Computed values

GST124, two-dimensional (2D) nanosheet, bilayer, 180° twist, Te on top of Te | HSEsol (remark: doubtful: the step to a band edge, which was taken from another method's bands, may not hold here) | work function 4.23 eV
GeSc2Se2Te2, two-dimensional (2D) nanosheet, bilayer, 180° twist, Se on top of Se | optB88-vdW (remark: doubtful) | work function 5.51 eV